crystal & case & functional & remark & Q$_{Bader}$ of N (ground state) [e] & Bader charge on core-ionised N, counting the hole's positive charge [e] \\
\hline
clean β-Si$_{3}$N$_{4}$(10$\bar{1}$0) surface & surface N atom (bonded to 4 Si; 1.9 Å below the adsorbate-free surface's top heavy atom; one of 2 alike) beside reacted InMe3 (split into CH3In (on N) and 2 × CH3 (on Si)), surface concentration Γ = 0.76 nm⁻² & r2SCAN on r2SCAN+rVV10 geometries & other products may be lower & -2.29 & -1.75 \\